DFT results

* regular O atom (as a self-trapping site) near the interface of amorphous HfO2 on amorphous In3GaZn2O8, 1.3 Å into the amorphous In3GaZn2O8 from interface 1, at a site bonded to 1 Hf + 2 In: hybrid DFT (HSE06) (remark: one site in one model; this method missed its lab check) isotropic 17O hyperfine splitting constant of the atom bearing the most spin density, in the +1 charge state -63.7 MHz
* V_O with added Cl near the a-HfO₂/a-Al₂O₃ interface, 0.1 Å into the amorphous Al2O3 from interface 1: hybrid DFT (HSE06) (remark: one site in one model; its depth differs with its charge; this method missed its lab check) isotropic 17O hyperfine splitting constant of the atom bearing the most spin density, in the +2 charge state -52.3 MHz